DFT results

* gaseous Y(dmp)3, dmp: 3-dimethylaminopropyl: PBE0-D3(BJ) magnitude of the dipole moment 2.80 D, HOMO energy level -4.77 eV, computed HOMO–LUMO gap 4.44 eV, zero-point vibrational energy 1310.0 kJ/mol, standard absolute molar entropy, 298 K 690 J/(mol K), harmonic frequency of the mode with the highest IR intensity 2979 1/cm
* gaseous AlH2(CH2CHCH2): PBE0-D3(BJ) μ$_D$ 1.57 D, HOMO energy level -6.88 eV, computed HOMO-LUMO gap 6.02 eV, ZPE 218.9 kJ/mol, S⦵ at 298 K 306 J/(mol K)
* gaseous NbH2(N(CH3)2)Cp2: ωB97X-D3(BJ) permanent electric dipole moment (μ) 2.49 D
* isolated neutral H–Ge atom pair, lowest electronic state found, positive if the Ge end is positive: scalar-relativistic r2SCAN net electric dipole at a pair distance of 0.6 Å -0.20 D, net electric dipole at a pair distance of 0.7 Å -1.63 D, net electric dipole at a pair distance of 0.8 Å -1.61 D, net electric dipole at a pair distance of 0.9 Å -1.51 D, net electric dipole at a pair distance of 1 Å -1.34 D, net electric dipole at a pair distance of 1.1 Å -1.13 D